DFT results

Calculations on an In atom (neighbours O at 2.06, 2.09, 2.18, 2.20 and 2.23 Å; nearest metal Zn at 2.95 Å; 6.76 Å from the defect) at an O vacancy with one H 3.1 Å away (charge 0; as H on metal; the missing O was bonded to 1 In, 1 Ga and 1 Zn; the metals nearest to the vacant site are In at 1.7 Å, Zn at 2.2 Å, Zn at 3.2 Å, In at 3.4 Å and Ga at 3.4 Å) in amorphous InGaZnO4 of low density (4.75 g/cm³) with LAK on r2SCAN geometries (remark: a learned potential made the glass; this form is never the stable one in HSE06) yield a s-orbital spin population in the atom's PAW sphere of 0.001 electrons, a p component of the local spin magnetization in the PAW sphere of 0.000 electrons and an atomic d spin population ρ_d within the PAW radius of 0.000 electrons.